Simulation summary

formula  space group  case  functional  remark  result  experimental value
Al2MoFe3  P3m1  -  MACE-MPA-0 (machine-learned potential)  -  isotropic shear modulus μ (Hill approximation) 59.81 GPa; aggregate Young's modulus Y (VRH) 161.3 GPa; highest Γ-point phonon frequency of the simulation cell 369.5 1/cm; E_mix (ref. Fe2Al and Mo2Al, both P-3m1) 78.99 meV/atom; Poisson's ratio νH in the Hill approximation 0.348; longitudinal sound velocity vl (polycrystalline) 6.153 km/s  -
Ag3CdPt6  Pm  under biaxial strain of +2.25% in the (010) plane, other dimensions fixed  HSE06  -  calculated band gap 0.00 eV  -
Cu2AuHf3  P4/mmm  -  TM  -  E_f -0.18 eV atom⁻¹  -
ordered Hf0.25Ti0.75C  Pm-3m  -  PBEsol+DMFT  -  largest long-lived d-shell local moment in the paramagnetic state 0.000 μ_B; largest unscreened (instantaneous) d-shell local moment 1.481 μ_B; quasiparticle mass renormalisation 1.033  -
PdNi3La2As4  C222  -  optB88-vdW  doubtful: it includes the strain energy of another functional's geometry  E_mix (ref. LaNi2As2 and LaPd2As2, both I4/mmm) 15.74 meV/atom  -
La4As  Pm-3m  -  SevenNet-0 (machine-learned potential)  -  longitudinal sound velocity vl (polycrystalline) 3.139 km/s; polycrystalline shear wave velocity 1.370 km/s; Debye temperature from elastic constants 134.0 K  -
SnGaInZnN4  Pm  -  optB86b-vdW  -  volume 13.7 Å^3/atom  -
AlLa2Mg  Fm-3m  at the lattice parameters of MgY2Al  HSE06  -  average DOS within approximately ±0.2 eV of the Fermi level 0.529 states/eV per atom; mean Fermi velocity ⟨vF⟩ 4.314 10⁵ m/s  -
LuOH  R-3m  -  PBEsol  -  volume 11.5 Å^3/atom  -
Ru3WTa4  I4/mmm  -  r2SCAN  -  volume 16.0 Å^3/atom  -
MgHg2Se2Te  Immm  -  HISS+SOC  -  calculated band gap 0.00 eV  -
ordered Sn0.25Si0.25Ge0.5  P3m1  -  r2SCAN  -  volume 24.9 Å^3/atom  -
CuAu2Ta  P4mm  -  LDA  -  E_f -0.03 eV atom⁻¹  -
MoIrRuNb  Pmmm  -  SevenNet-l3i5 (machine-learned potential)  -  E_f -0.28 eV atom⁻¹  -
SbP3  P1  -  rVV10  -  average DOS within approximately ±0.4 eV of the Fermi level 0.225 states/eV per atom; highest Γ-point phonon frequency of the simulation cell 389.4 1/cm  -
GaZnRhIr  F-43m  ε_biax = +1.5% in the (110) plane  r2SCAN  -  wavenumber of the lowest-lying optical phonon at the Brillouin zone centre (negative if imaginary) 152.8 1/cm  -
Cu3C  P6322  -  r2SCAN  -  E_f 0.58 eV atom⁻¹  -
GaInCu2Se2Te2  C2  ε_biax = -3% in the (001) plane  HSE06  -  volume 25.3 Å^3/atom  -
WO2Cl2  Cmcm  -  r2SCAN+rVV10  -  mass per unit volume 4.616 g/cm^3; average distance from each atom to its closest neighbor 1.974 angstrom; unit cell dimension a 5.420 angstrom; b lattice parameter 5.451 angstrom; c 13.97 angstrom; average first-shell bond length around the Cl site 2.294 angstrom  WO2Cl2 (orthorhombic): density = 4.67 g/cm³ (298 K)
GeSbTe3  R-3  -  r2SCAN+D3(BJ)  -  E_f -0.11 eV atom⁻¹  -
BaHSBr  P63mc  -  PET-OMAD-S (machine-learned potential)  -  E_f -1.48 eV atom⁻¹  -
zinc cyanamide  I-4m2  -  r2SCAN-L  -  hole conductivity effective mass (directional harmonic mean) 0.874 m_0  -
CoFe2  Fd-3m  -  HSE06  -  calculated band gap 0.00 eV  -
SrNi2Ga3  P6/mmm  -  PBEsol  -  E_f -0.42 eV atom⁻¹  -